Simulation summary

Crystal	Symmetry	Case	Theory	Remark	Result
tetragonal (P42/nmc) Hf0.5Zr0.5O2 with Pb on 9.38% of the cation sites and compensating vacancies on 4.69% of the O sites	-	stress-free, one quasi-random Zr15Hf14Pb3O61 cell	r2SCAN+rVV10	the tetragonal cell is distorted, and is tetragonal only on average	Pb effective coordination number 6.0; mean interatomic distance from Pb to its bonded neighbors 2.471 Å; Hf effective coordination number 6.4; mean interatomic distance from Hf to its bonded neighbors 2.119 Å; Zr effective coordination number 6.7; mean interatomic distance from Zr to its bonded neighbors 2.153 Å
cubic Ag	Fm-3m	suspended (100)-oriented film, 3.08 nm in thickness,, 15 atomic layers	r2SCAN meta-GGA	-	Fermi-level DOS per atom 0.272 states/(eV atom)
gas-phase dissociation Hf(NMe2)(OH)3 → Hf(NMe2)(OH)2 + OH	-	-	B2GP-PLYP-D3(BJ)//ωB97X-D3(BJ)	not checked against measurements	bond cleavage energy at 0 K 5.65 eV
otherwise hydrogen-covered (0001) face of 4H-SiC with bilayer steps	-	reaction CH3Cl(g) → CH3* + Cl* (dissociative adsorption; CH3 goes to the C atom and Cl to the Si atom) at an atom of a step's edge and a top atom bonded to it (bare C and bare Si), 2.62 nm² cell	HSE06-D3(BJ)//r2SCAN+rVV10	not checked against measurements	adsorption energy before reaction, E(adsorbed) − E(separated) -0.89 eV; ΔE_rxn from the separated reactants to the product -3.87 eV
Si-terminated hexagonal MoSi2(10-11) with adsorbed CH	-	-	rev-vdW-DF2	this method missed its lab check	reaction energy of formation from gaseous CH4 and gaseous H2 0.97 eV
gas-phase ion-pair formation e⁻ + SiF2(OiPr) → SiF2⁻ + OiPr⁺ (rearranged) + e⁻	-	-	CCSD(T)//ωB97X-D3(BJ)	not checked against measurements	thermodynamic threshold (T = 0 K) 8.38 eV
Sr-for-Hf substitution at the (100)-plane 180° ferroelectric domain wall in o-phase (Pca2_1) Hf0.5Zr0.5O2	-	with the tetragonal pattern reversed and the polar layers in register, cations ordered in planes that alternate along c, charge -2, defect at (0, 0, 0) of the non-polar parent's cell, one defect per 51 Å² of wall, wall moving with oxygen crossing the cation plane	PBEsol on r2SCAN+rVV10 geometries	not checked against measurements; uncorrected for its images' field, which can attract the wall	Ea for the wall step through the defect, easier direction 0.070 eV; harder-direction activation barrier for a domain-wall step across the defect 0.293 eV; overall barrier to wall passage through the defect, lower-barrier direction 0.424 eV; highest overall energy barrier for domain-wall motion past the defect in the harder direction 0.472 eV
InGaZnO4	P2/m	Ga on Zn's site next to N on O's site, Ga and Zn ordered in rows, charge +1, spin 1/2, on the O site with 2 Ga and 2 Zn at a mean 2.03 Å, about Cs symmetry, nucleus: O with 2 Ga at 1.91 Å and 1 Zn at 2.02 Å, 2.88 Å from the atom with the most spin	DD-PBE0 on HSE06 geometries	-	¹⁷O Fermi contact term -9.93 MHz; uniaxial hyperfine constant b of the oxygen-17 nucleus (A∥ = a + 2b) -3.70 MHz; ¹⁷O quadrupole coupling constant 4.24 MHz; ∫(ρ↑ − ρ↓) dV over the atom's Voronoi cell 0.019 electrons